Calculated properties

HgGe2Sn2Te5 (space group Imm2)
functional: r2SCAN
calculated density: 6.915 g cm⁻³
mean nearest-neighbor separation: 2.989 Å
unit cell dimension a: 4.344 Å
unit cell dimension b: 6.091 Å
c-axis lattice parameter: 22.17 Å
average distance from the Ge site to its 6 nearest neighbors: 3.039 Å

CNbOZr (space group P4/mmm, no. 123)
functional: PBEsol
calculated density: 7.710 g cm⁻³
mean nearest-neighbor separation: 2.236 Å
unit cell dimension a: 3.163 Å
c-axis lattice parameter: 4.568 Å
average distance from the O site to its 6 nearest neighbors: 2.252 Å

Mg2NiAg (space group P4/mmm)
functional: r2SCAN
calculated density: 5.647 g cm⁻³
mean nearest-neighbor separation: 2.689 Å
unit cell dimension a: 3.052 Å
c-axis lattice parameter: 6.793 Å
average distance from the Ni site to its 12 nearest neighbors: 2.769 Å

Zr4Pt2CN (space group P-3m1)
functional: r2SCAN
calculated density: 10.06 g cm⁻³
mean nearest-neighbor separation: 2.440 Å
unit cell dimension a: 3.336 Å
c-axis lattice parameter: 13.38 Å
average distance from the Pt site to its 12 nearest neighbors: 3.070 Å

rock-salt AlN, under biaxial strain of -1% in the (110) plane
functional: r2SCAN
calculated density: 4.221 g cm⁻³
mean nearest-neighbor separation: 1.997 Å
min. Al–1NN distance: 1.997 Å
longest Al bond length in the first coordination shell: 2.010 Å
perpendicular strain ε⊥ along the (110) normal: 0.265 %
observed: unstrained AlN (hexagonal, P63mc): density 3.25 g/cm³ (293 K)

InIrMgZr (space group F4̄3m, no. 216), -3% axial strain in the [110] direction
functional: r2SCAN
calculated density: 9.858 g cm⁻³
mean nearest-neighbor separation: 2.825 Å
min. Ir–1NN distance: 2.819 Å
longest Ir bond length in the first coordination shell: 2.881 Å
avg. transverse strain εT: 1.135 %

K2Tl3InBr6 (space group C2)
functional: r2SCAN
calculated density: 4.834 g cm⁻³
mean nearest-neighbor separation: 3.300 Å
unit cell dimension a: 8.132 Å
unit cell dimension b: 14.17 Å
c-axis lattice parameter: 8.133 Å
β (conventional cell): 109.5 °

AlGa₃N₂Sb₂ (space group P3m1, no. 156)
functional: r2SCAN
calculated density: 5.713 g cm⁻³
mean nearest-neighbor separation: 2.246 Å
unit cell dimension a: 3.127 Å
c-axis lattice parameter: 17.43 Å
average distance from the N site to its 4 nearest neighbors: 1.923 Å

Ge₂NbSi₂Ti₃ (space group Pmmm, no. 47)
functional: r2SCAN
calculated density: 5.843 g cm⁻³
mean nearest-neighbor separation: 2.606 Å
unit cell dimension a: 3.638 Å
unit cell dimension b: 4.553 Å
c-axis lattice parameter: 7.514 Å
average distance from the Nb site to its 12 nearest neighbors: 2.838 Å

BaIn₂Mg (space group Fm3̄m, no. 225)
functional: r2SCAN
calculated density: 5.424 g cm⁻³
mean nearest-neighbor separation: 3.388 Å
unit cell dimension a: 7.825 Å
average distance from the Ba site to its 8 nearest neighbors: 3.388 Å

CrMoV₂ (space group Fm3̄m, no. 225), +0.75% axial strain in the [110] direction
functional: r2SCAN
calculated density: 7.821 g cm⁻³
mean nearest-neighbor separation: 2.571 Å
min. V–1NN distance: 2.570 Å
longest V bond length in the first coordination shell: 2.595 Å

CaF₆Te (space group C2/m, no. 12)
functional: PBEsol
calculated density: 2.919 g cm⁻³
mean nearest-neighbor separation: 2.099 Å
unit cell dimension a: 10.54 Å
unit cell dimension b: 6.115 Å
c-axis lattice parameter: 6.088 Å
β (conventional cell): 125.3 °

Ge₃Nb₂ (space group I4/mmm, no. 139)
functional: r2SCAN
calculated density: 8.153 g cm⁻³
mean nearest-neighbor separation: 2.772 Å
unit cell dimension a: 3.381 Å
c-axis lattice parameter: 14.38 Å
average distance from the Nb site to its 14 nearest neighbors: 2.971 Å

S₂SeTe₃Zn₆ (space group P1, no. 1)
functional: r2SCAN
calculated density: 5.227 g cm⁻³
mean nearest-neighbor separation: 2.429 Å
unit cell dimension a: 7.087 Å
unit cell dimension b: 7.098 Å
c-axis lattice parameter: 7.098 Å
average distance from Se to its 4 nearest neighbors: 2.482 Å

ordered CuTe₀.₅S₀.₅ (space group Cmc2₁, no. 36)
functional: PBEsol
calculated density: 6.047 g cm⁻³
mean nearest-neighbor separation: 2.310 Å
unit cell dimension a: 4.001 Å
unit cell dimension b: 9.926 Å
c-axis lattice parameter: 7.932 Å
mean radius of the first coordination shell around the copper site: 2.516 Å

Br₄LiMn (space group I4̄, no. 82)
functional: PBEsol
calculated density: 3.573 g cm⁻³
mean nearest-neighbor separation: 2.382 Å
unit cell dimension a: 6.682 Å
c-axis lattice parameter: 7.942 Å
average distance from the Mn site to its 4 nearest neighbors: 2.347 Å

AsCu₅ (space group Cmmm, no. 65)
functional: PBEsol
calculated density: 8.984 g cm⁻³
mean nearest-neighbor separation: 2.536 Å
unit cell dimension a: 3.634 Å
unit cell dimension b: 11.00 Å
c-axis lattice parameter: 3.632 Å
mean radius of the first coordination shell around the copper site: 2.703 Å

Bi₃O₄Se₂Y (space group Amm2, no. 38)
functional: HSE06
calculated density: 8.577 g cm⁻³
mean nearest-neighbor separation: 2.454 Å
unit cell dimension a: 5.453 Å
unit cell dimension b: 5.453 Å
c-axis lattice parameter: 12.21 Å
average distance from Bi to its 4 nearest neighbors: 2.287 Å

BaCu₃O₆Sr₂ (space group C2/m, no. 12)
functional: r2SCAN
calculated density: 5.990 g cm⁻³
mean nearest-neighbor separation: 2.122 Å
unit cell dimension a: 9.101 Å
unit cell dimension b: 5.558 Å
c-axis lattice parameter: 6.592 Å
β (conventional cell): 95.01 °

V₅Zn (space group Cmmm, no. 65)
functional: r2SCAN
calculated density: 6.654 g cm⁻³
mean nearest-neighbor separation: 2.497 Å
unit cell dimension a: 4.321 Å
unit cell dimension b: 12.13 Å
c-axis lattice parameter: 3.048 Å
average distance from the Zn site to its 14 nearest neighbors: 2.781 Å

Hg₂Mg₂Se₃Te (space group Fmm2, no. 42)
functional: HSE06
calculated density: 5.747 g cm⁻³
mean nearest-neighbor separation: 2.633 Å
unit cell dimension a: 8.777 Å
unit cell dimension b: 8.793 Å
c-axis lattice parameter: 12.20 Å
average distance from Te to its 4 nearest neighbors: 2.786 Å

Zr4AlGe (space group I422)
functional: r2SCAN
calculated density: 6.284 g cm⁻³
mean nearest-neighbor separation: 2.827 Å
unit cell dimension a: 6.737 Å
c-axis lattice parameter: 5.408 Å
average distance from the Zr site to its 15 nearest neighbors: 3.272 Å

HfMgO₃ (space group R3̄, no. 148)
functional: HSE06
calculated density: 7.250 g cm⁻³
mean nearest-neighbor separation: 2.036 Å
unit cell dimension a: 5.308 Å
c-axis lattice parameter: 14.12 Å
average distance from Hf to its 6 nearest neighbors: 2.096 Å

GeSe₂Ta (space group P6̄m2, no. 187)
functional: r2SCAN
calculated density: 7.704 g cm⁻³
mean nearest-neighbor separation: 2.627 Å
unit cell dimension a: 3.392 Å
c-axis lattice parameter: 8.904 Å
average distance from the Ge site to its 2 nearest neighbors: 2.776 Å